Simulation summary

According to PBE, a nanosheet of ZnGeBr6 has a lowest zone-centre optic mode frequency (negative when imaginary) of 49.14 cm⁻¹. At the PBE level, ScAlN2 (#12) shows a cell volume per atom of 11.7 Å3/atom. At the TPSS level, Pt2GaSb (#31) ((001)-plane biaxial strain: -1.2%) shows a near-Fermi-level density of states (DOS, window half-width ≈ 0.2 eV) of 0.260 states/eV per atom. At the PET-OMat-S (machine-learned potential) level, CaZnO2 (#156) ((0001)-plane biaxial strain: -2%) shows a strain energy per atom of 7.973 meV/atom and a half-trace of the in-plane stress tensor (compression negative) of -5.518 GPa.